[rVV10] monoclinic AlInSe₂Te in Cm, under biaxial strain of +0.8% in the (001) plane: DOS near EF (about ±0.2 eV) = 0.099 states/eV per atom, energy relative to the unstrained structure = 0.993 meV/atom, average in-plane stress (σxx + σyy)/2 (tensile > 0) = 0.756 GPa
[optPBE-vdW] orthorhombic GeIrSiTi in Cmmm, with the lattice vectors of RuIrGeSi: DOS near EF (about ±0.2 eV) = 0.727 states/eV per atom
[PBEsol+SOC] tetragonal Fe₅Ga₂Ni in I4/mmm, under biaxial strain of -3% in the (100) plane: DOS near EF (about ±0.2 eV) = 0.753 states/eV per atom, highest spin magnetic moment among all atomic sites = 2.332 μB, maximum absolute m_orb over all atomic sites = 0.062 μB
[MS2] orthorhombic BaO₆Pt₃ in Cmmm: DOS near EF (about ±0.2 eV) = 0.222 states/eV per atom